formula; symmetry; system; functional; remark; result
orthorhombic ordered Mg0.75Zn0.25O; Pmmm; -; PBEsol; -; "lattice constant a 2.993 Å; lattice constant b 4.225 Å; lattice constant c 5.974 Å"
(111) α-tantalum surface; -; 12.5 Å thick layer; PBE; -; "mean distance to the nearest neighbour 2.751 Å; distance between the film's outermost nuclei 10.84 Å; shortest distance between two atoms 2.609 Å"
orthorhombic TiOHCl; Pmm2; -; r2SCAN; -; "density of states within about 0.4 eV of the Fermi level 0.201 states/eV per atom; spin polarisation near the Fermi level 38.23 %; largest spin moment on one atom 1.362 μB"
rhombohedral YGaO3; R-3c; -; PW91; -; mean electron effective mass 0.51 electron masses
tetragonal Cu2TlTe2; I4/mmm; neutral vacant Tl site, 25-atom supercell; BLYP; -; density of states within about 0.4 eV of the Fermi level 0.383 states/eV per atom
(010) monoclinic HfNbN2 surface; C2/m; 7.7 Å thick layer; PBE; -; surface energy 2.4 J/m²
trigonal Ti2Pt3Se10; P-3m1; neutral vacant Ti site, 45-atom supercell; PBE+D3(BJ); -; density of states within about 0.4 eV of the Fermi level 0.372 states/eV per atom
hexagonal TaCrN2; P-6m2; -; PBE; -; net magnetic moment 0.2 μB per atom
FeNiB2; P21/m; (010) surface, 7.5 Å film; LDA; doubtful; electron affinity 5.4 eV
orthorhombic AuTe2I; Pmma; -; optB88-vdW; -; density of states within about 0.4 eV of the Fermi level 0.290 states/eV per atom
(010) monoclinic Li2VO3 surface; Cc; 8.5 Å thick layer; PBE; -; largest spin moment on one atom 1.329 μB
(11-20) rhombohedral ordered Sn0.5Ge0.25Si0.25 surface; R3m; 8.6-Å-thick slab passivated with hydrogen; LDA; -; electron affinity 3.5 eV
WMoSe3Te; P3m1; neutral Mo-on-W antisite (next to 3 Se and 3 Te), 36-atom cell; rev-vdW-DF2; -; "mean outward shift of the defect site's first shell of neighbours -0.005 Å; largest shift of a host atom 0.006 Å"
hexagonal WP (tungsten phosphide); P-6m2; (11-20) facet, 11.2 Å thick layer; LDA; -; density of states within about 0.2 eV of the Fermi level 0.563 states/eV per atom
orthorhombic Co3CuAg2Sn2; Pmm2; -; PBEsol; -; mean distance from Ag to its 12 nearest neighbours 2.747 Å
PtPdSi2; P21/m; Ge substituting for Si (site 1 of 2), under -3% of biaxial strain in the (010) plane (on the ordered crystal's own axes), 12.5% Ge; r2SCAN; -; density of states within about 0.4 eV of the Fermi level 0.220 states/eV per atom
monoclinic GaAl2As2Sb; Cm; -; PBE; -; "lattice constant a 13.83 Å; lattice constant b 4.178 Å; lattice constant c 5.899 Å; density 4.256 g/cm³; mean distance to the nearest neighbour 2.518 Å; β of the conventional cell 115.1 °"
beta-quartz-type beryllium fluoride; -; -; r2SCAN; -; mean electron effective mass 0.67 electron masses
orthorhombic Hf2SnSiO8; Pmm2; -; vdW-DF-cx; doubtful: the cell and its end members may not have kept one structure; energy of mixing from HfSiO4 and HfSnO4 in the Pmma structure 2.843 meV/atom
V4MoWO16; C2; -; LAK; -; volume 13 Å³ per atom
trigonal GdSc2InO6; P-3m1; -; PBE; -; "density 6.119 g/cm³; mean distance to the nearest neighbour 2.187 Å; lattice constant a 3.502 Å; lattice constant c 23.40 Å; mean distance from Gd to its 7 nearest neighbours 2.376 Å; mean distance from In to its 7 nearest neighbours 2.327 Å"
In5GaTe6; -; 2D sheet; r2SCAN; -; ionization potential 5.6 eV
orthorhombic ThGa; Pnma; neutral vacant Th site (site 2 of 2), 32-atom host supercell, Ga-rich regime; PET-MAD-S 1.6 (machine-learned potential); -; formation energy 1.7 eV
NiAs-type NiBi; P63/mmc; (11-20) surface, 10.3 Å film; r2SCAN; -; surface energy 0.8 J/m²